Formula; Case; Theory; Remark; Result
bare GaN (10-10) substrate; N atom (bonded to N and O) of intact adsorbed N2O, coverage 1.01 × 10¹⁴ cm⁻²; r2SCAN ΔSCF on r2SCAN+rVV10 geometries; "its lab check passed, but had no case like this; less sure, as electrons probably drifted into a level that the hole pulls down"; "N 1s core ionization energy (relative to the vacuum level of the surface with no adsorbate, calibrated using one experimental peak) 405.40 eV; ΔEB(N 1s) relative to the substrate line 3.61 eV; screening component of the substrate-referenced nitrogen 1s binding-energy shift 1.21 eV"
bare AlN (10-10) substrate; "surface N atom (bonded to 3 Al, and to Ta of the adsorbate; 0.2 Å above the adsorbate-free surface's top heavy atom) beside reacted Ta(NMe2)5 (split into C8H24N4Ta (on Al and N) and C2H6N (on Al)), coverage 0.59 × 10¹⁴ cm⁻²"; PBEsol ΔSCF on r2SCAN+rVV10 geometries; "its lab check passed, but had no case like this; other products may be lower"; "N 1s core ionization energy (relative to the vacuum level of the surface with no adsorbate, calibrated using one experimental peak) 402.31 eV; ΔEB(N 1s) relative to the substrate line 0.96 eV"
amorphous Al2O3 surface with OH at an areal density of 7.2 nm⁻²; "N atom (in C16H41HfN4; bonded to 2 C and Hf; one of 3 alike) of reacted Hf(NEt2)4 (turned into C16H41HfN4 (with H from the slab, on O)), coverage 0.45 × 10¹⁴ cm⁻²"; r2SCAN ΔSCF on r2SCAN+rVV10 geometries; "its lab check passed, but had no case like this; one small patch, and a learned potential made the glass; the surface is metastable, as it has a lower form; other products may be lower"; N 1s core ionization energy (relative to the vacuum level of the surface with no adsorbate, calibrated using one experimental peak) 402.24 eV
bare TiN (100) substrate; "N atom (in C9H17N2Zr; bonded to 2 C and Zr, and to Ti of the surface; one of 2 alike) of the adsorbed product of the step ZrCp(NMe2)3 → Zr(C5H5)(NMe2)2* + NMe2*, coverage 0.86 × 10¹⁴ cm⁻²"; r2SCAN ΔSCF on r2SCAN+rVV10 geometries; "its lab check passed, but had no case like this; the program warned about the relaxation's electronic state; the product may have lower forms"; "N 1s binding energy (referenced to the Fermi level, calibrated to one measured line) 399.01 eV; ΔEB(N 1s) relative to the substrate line 1.80 eV; N 1s BE shift from the substrate line (initial-state part only) 0.76 eV; screening component of the substrate-referenced nitrogen 1s binding-energy shift 1.04 eV"
bare (0001)-oriented β-Si3N4 surface; "N atom (in C10H29N5Ta; bonded to 2 C and Ta; N-C 1.45 to 1.46 Å, N-Ta 1.99 Å) of reacted Ta(NMe2)5 (split into C8H23N4Ta (on N and Si), H (on N) and C2H6N (on Si)), coverage 0.67 × 10¹⁴ cm⁻²"; r2SCAN ΔSCF on r2SCAN+rVV10 geometries; "its lab check passed, but had no case like this; the surface is metastable, as it has a lower form; other products may be lower"; "N 1s core ionization energy (relative to the vacuum level of the surface with no adsorbate, calibrated using one experimental peak) 404.43 eV; ΔEB(N 1s) relative to the substrate line 1.79 eV; N 1s BE shift from the substrate line (initial-state part only) 1.87 eV; screening component of the substrate-referenced nitrogen 1s binding-energy shift -0.08 eV"
bare Pnma-NiSi(010) (shortest cell edge along b); N atom (bonded to 2 C and Si, and to Si of the surface) of intact adsorbed SiH3(NMe2), coverage 0.89 × 10¹⁴ cm⁻²; RPBE ΔSCF on r2SCAN+rVV10 geometries; "its lab check passed, but had no case like this; the thin slab distorts; the surface is metastable, as it has a lower form"; N 1s binding energy (referenced to the Fermi level, calibrated to one measured line) 400.07 eV
amorphous HfO2 with 6.7 OH per nm²; "N atom (in C7H11HfN; bonded to 2 C and Hf, and to Hf of the surface) of the adsorbed product of the step O-H* + O-Hf(C5H5)(NMe2)2* → (O)2Hf(C5H5)(NMe2)* + HNMe2 (earlier: HfCp(NMe2)3 binds at O-H and loses NMe2 as HNMe2), coverage 0.84 per nm²"; HSE06 ΔSCF on r2SCAN+rVV10 geometries; "its lab check passed, but had no case like this; one small patch, and a learned potential made the glass; the product may have lower forms"; N 1s core ionization energy (relative to the vacuum level of the surface with no adsorbate, calibrated using one experimental peak) 402.58 eV
(2×2)-O_fcc/Ir(111) at θ_O = 0.25; "N atom (in C2H7NSi; bonded to 2 C and Si, and to Ir of the surface) of reacted SiH3(NMe2) (split into C2H7NSi (on Ir and O), H (on Ir) and OH (with O from the slab, with no bond to the surface)), coverage 0.98 × 10¹⁴ cm⁻²"; r2SCAN ΔSCF on r2SCAN+rVV10 geometries; "its lab check passed, but had no case like this; other products may be lower"; N 1s binding energy (referenced to the Fermi level, calibrated to one measured line) 398.61 eV